Simulation summary

DFT-r2SCAN run on Bi6ZnO8(SO4)2 (C2) finished: strongest Raman line = 976 cm-1, strongest Raman line percent of area = 10, strongest Raman line efficiency = 120 ×10⁻⁹ per cm per sr, total Raman efficiency = 1200 ×10⁻⁹ per cm per sr, mean electronic permittivity = 4.32